First-principles data

Task: estimate the r2SCAN result for Ca3FeO4 (space group Cm).
Answer: atomic volume 13 Å^3/atom

Task: estimate the r2SCAN result for BiGa2Pd6Mg3 (space group I4/mmm).
Answer: atomic volume 17 Å^3/atom

Task: estimate the r²SCAN+rVV10 result for InBiNa2S4 (space group P2/c).
Answer: atomic volume 22 Å^3/atom

Q: What does r²SCANh give for NbCuCs2Te4 (space group Fddd)?
A: The atomic volume is 41 Å^3/atom.

Q: What does r²SCAN+rVV10 give for LaZnSbO (space group P4/nmm)?
A: The atomic volume is 21 Å^3/atom.

Q: What does r2SCAN give for Ti4Sn2O9 (space group P321)?
A: The atomic volume is 14 Å^3/atom.

Q: What does r²SCAN+rVV10 give for ordered BeTe0.5Se0.5 (space group I-42d)?
A: The atomic volume is 20 Å^3/atom.

Q: What does r²SCAN+rVV10 give for ordered HgSe0.8S0.2 (space group R3m)?
A: The atomic volume is 28 Å^3/atom.